[DFT (PBE)] Mn2Mg2AsP (Pnma): lattice constant a = 13.28 Å, lattice constant b = 3.807 Å, lattice constant c = 7.332 Å
[DFT (PBE)] TiZrSi2 (Pmn21): lattice constant a = 3.729 Å, lattice constant b = 6.768 Å, lattice constant c = 5.184 Å, density = 4.956 g/cm³, mean distance to the nearest neighbour = 2.545 Å, shortest distance from Zr to its first shell of neighbours = 2.705 Å
[r²SCAN+D3(BJ)] WTaS2Se2 (P3m1), -1.2% biaxial strain in the (0001) plane: lattice constant a = 3.270 Å, lattice constant c = 12.67 Å, density = 8.306 g/cm³, mean distance to the nearest neighbour = 2.469 Å, shortest distance from W to its first shell of neighbours = 2.418 Å, longest distance from W to its first shell of neighbours = 2.532 Å
[DFT (PBEsol)] rutile HfO2, -0.8% biaxial strain in the (001) plane: lattice constant a = 4.772 Å, lattice constant c = 3.215 Å, density = 9.546 g/cm³, mean distance to the nearest neighbour = 2.062 Å, shortest distance from O to its first shell of neighbours = 2.062 Å, longest distance from O to its first shell of neighbours = 2.076 Å; vs observed: unstrained HfO2 (phase not stated): density = 10.1 g/cm³
[DFT (PBE)] Ga3P2N (Cc), -2.4% uniaxial strain along [010]: lattice constant a = 6.389 Å, lattice constant b = 10.76 Å, lattice constant c = 6.342 Å, density = 4.609 g/cm³, mean distance to the nearest neighbour = 2.114 Å, shortest distance from P to its first shell of neighbours = 2.334 Å
[DFT-LDA] InSc6N7 (Immm): lattice constant a = 3.162 Å, lattice constant b = 4.462 Å, lattice constant c = 22.06 Å, density = 5.149 g/cm³, mean distance to the nearest neighbour = 2.206 Å, shortest distance from Sc to its first shell of neighbours = 2.178 Å
[DFT (PBEsol)] Cu3PAs (P-6m2), at 4 GPa: lattice constant a = 3.740 Å, lattice constant c = 6.673 Å, density = 6.091 g/cm³, mean distance to the nearest neighbour = 2.220 Å, shortest distance from As to its first shell of neighbours = 2.458 Å, longest distance from As to its first shell of neighbours = 2.458 Å
[DFT (PBEsol)] CoSi2 (P-3m1), at 4 GPa: lattice constant a = 2.755 Å, lattice constant c = 5.317 Å, density = 5.468 g/cm³, mean distance to the nearest neighbour = 2.295 Å, mean distance from the Si site to its 3 nearest neighbours = 2.295 Å; vs observed: CoSi2 (cubic, Fm-3m) at ambient pressure: density = 5 g/cm³
[DFT (PBEsol)] VNb3Ti2N6 (P3m1), +3% biaxial strain in the (0001) plane: lattice constant a = 3.095 Å, lattice constant c = 14.52 Å, density = 7.022 g/cm³, mean distance to the nearest neighbour = 2.142 Å, shortest distance from V to its first shell of neighbours = 2.076 Å, longest distance from V to its first shell of neighbours = 2.129 Å
[PBE+D3(BJ)] W2S3Se (P3m1), +0.5% biaxial strain in the (0001) plane: lattice constant a = 3.200 Å, lattice constant c = 12.28 Å, density = 8.279 g/cm³, mean distance to the nearest neighbour = 2.433 Å, shortest distance from S to its first shell of neighbours = 2.409 Å, longest distance from S to its first shell of neighbours = 2.418 Å
[PBE+U] VLuB2O6 (R-3): lattice constant a = 4.805 Å, lattice constant c = 15.53 Å
[DFT (PBEsol)] AuCu3O2 (R-3m), at 2.5 GPa: lattice constant a = 5.977 Å, lattice constant c = 7.840 Å, density = 8.617 g/cm³, mean distance to the nearest neighbour = 1.857 Å, mean distance from the Au site to its 2 nearest neighbours = 2.027 Å
[DFT (PBE)] InGa3O6 (Cm): lattice constant a = 12.78 Å, lattice constant b = 3.173 Å, lattice constant c = 6.002 Å, density = 5.878 g/cm³, mean distance to the nearest neighbour = 1.908 Å, β of the conventional cell = 102.9 °
[PBE+U] CoCa2O3F (Cmme): lattice constant a = 5.281 Å, lattice constant b = 5.377 Å, lattice constant c = 12.45 Å
[PBE+U] Fe3Si2O8 (P21/c): lattice constant a = 5.869 Å, lattice constant b = 4.886 Å, lattice constant c = 10.31 Å, β of the conventional cell = 91.00 °
[DFT (PBE)] InBAs2 (P-4m2), +1.5% biaxial strain in the (001) plane: lattice constant a = 3.840 Å, lattice constant c = 5.769 Å, density = 5.376 g/cm³, mean distance to the nearest neighbour = 2.318 Å, shortest distance from In to its first shell of neighbours = 2.612 Å, longest distance from In to its first shell of neighbours = 2.612 Å